At the scalar-relativistic LDA level, an isolated pair of neutral Ag and W atoms (lowest electronic state found, relative to the separate atoms) (remark: not checked against measurements; lacks spin-orbit coupling, which matters here) shows an energy relative to the separated atoms at R = 1.8 Å of 4.469 eV, an energy relative to the separated atoms at R = 2 Å of 0.140 eV, an energy relative to the separated atoms at R = 2.2 Å of -1.640 eV and an energy relative to the separated atoms at R = 2.4 Å of -2.244 eV.

At the r2SCAN meta-GGA level, an O atom (neighbours In at 2.11 Å (which has 4 O), In at 2.17 Å (5 O), In at 2.21 Å (6 O), In at 2.53 Å (4 O); 3.21 Å from the defect) at an O vacancy (charge +1; the missing O was bonded to 3 In and 1 Zn; nearest metals In at 2.1 Å, In at 2.5 Å, Zn at 2.6 Å, In at 2.9 Å and Zn at 3.4 Å) in amorphous In-Zn-O with In:Zn = 1:1 (remark: a learned potential made the glass; it may ionize in a larger cell; this form is never the stable one in HSE06) shows a spin-up minus spin-down s-electron count in the atomic PAW sphere of 0.011 electrons and a p-orbital spin population in the atom's PAW sphere of 0.056 electrons.

According to r2SCAN+rVV10, one H2O molecule in hydrogenated amorphous silicon carbonitride (SiCN:H) with 39% H (modelled as Si36N22C28H54) (at one cell's bottleneck, centred 2.03 Å from the nearest atom of the undisturbed glass, closest contact H to H 1.46 Å, at the transition state) (remark: the glass is a bond-switching model; for the intact gas, which may also react with the glass) has a guest harm. vib. freq. (7th highest, glass fixed) of 210 1/cm and a guest harm. vib. freq. (8th highest, glass fixed) of 150 1/cm.

At the r2SCAN+rVV10 level, erbium-doped wurtzite AlN (25% of cation sites) (zero pressure, one Al36Er12N48 SQS) (remark: this method missed its lab check) shows an ordinary component of the high-frequency dielectric tensor, E ⊥ c of 4.93 and an optical dielectric constant along the c-axis of 5.05.

According to rev-vdW-DF2, the band of the antisymmetric B-H stretch of BH2 bonded to Ge and Si (one mode per cell) at the reacting site after the step BH3(g) → BH2* + H* (at the two atoms of one dimer (bare Si and bare Ge)) on Si(001)-(2×1):H surface (termination intact outside the sites involved) (cell area 2.4 nm²) (remark: the product may have lower forms) has a harmonic vibrational frequency of 2499 1/cm.

At the PBE0-D3(BJ)/SMD//B3LYP-D4 with no outer waters level, the anation of [Al(H2O)6]³⁺ by NO3⁻ in aqueous medium to yield [Al(NO3)(H2O)5]²⁺ and H2O (ligand, in any protonation state: nitrate) (remark: the same calculation in ωB97M-V/SMD missed its lab check; the method's mean absolute error on like measurements is 8.8 log units) shows a log10 of the association constant at 25 °C of 2.4.

According to optB88-vdW//rev-vdW-DF2, C2H4 adsorbed on Co(0001) (remark: the same calculation in rev-vdW-DF2 missed its lab check on binding energies) has an adsorption Gibbs free energy ΔG_ads(T, p) at T = 200 °C and p = 10 Pa, harmonic approximation of 0.14 eV, an adsorption Gibbs free energy ΔG_ads(T, p) at T = 300 °C and p = 10 Pa, harmonic approximation of 0.39 eV and an adsorption Gibbs free energy ΔG_ads(T, p) at T = 400 °C and p = 10 Pa, harmonic approximation of 0.63 eV.

At the HSE06 on r2SCAN geometries level, an O atom (bonded to 2 In and 1 Ga; 3.50 Å from the defect) at an O vacancy holding one H (charge +1; as H on metal; the missing O was bonded to 3 In; nearest metals In at 1.9 Å, In at 2.1 Å, In at 2.1 Å, Zn at 3.2 Å and Zn at 3.4 Å) in underdense amorphous InGaZnO4 of density 4.75 g/cm³ (remark: such values missed their lab check; a learned potential made the glass) shows a ¹⁷O quadrupole coupling constant (C_Q) of 3.64 MHz.